According to PBEsol on HSE06 geometries, the complex formed by a gallium-on-magnesium substitution and a lithium-on-magnesium substitution (Ga_Mg–Li_Mg) in rocksalt MgO (charge -1, spin 1/2, about C2v symmetry, nucleus: Mg with 6 O at 2.05 to 2.11 Å, 4.23 Å from the atom with the most spin, mean of 2 alike) (remark: this charge is never the stable one) has a magnesium-25 quadrupole coupling constant eQV_zz/h of -1.56 MHz and a spin-up minus spin-down electron count in the atom's Voronoi cell of 0.010 electrons.
According to HSE06, the complex formed by a gallium-on-silicon substitution and a magnesium-on-silicon substitution (Ga_Si–Mg_Si) in 4H-SiC (P63mc, hexagonal) (4H polytype, charge -1, spin 1, on the hexagonal site of Si and the quasi-cubic site of Si, about C1 symmetry, nucleus: Mg with 4 C at 2.06 to 2.16 Å, part of the defect, 2.11 Å from the atom with the most spin) (remark: the ground state is unsure) has a magnesium-25 quadrupole coupling constant eQV_zz/h of -13.9 MHz, a quadrupolar asymmetry parameter η_Q of 0.43, a spin-up minus spin-down electron count in the atom's Voronoi cell of 0.108 electrons, a s-orbital spin population in the atom's PAW sphere of -0.004 electrons, a PAW-sphere p spin population of the atom of 0.036 electrons and an atomic d spin population ρ_d (PAW sphere) of 0.013 electrons.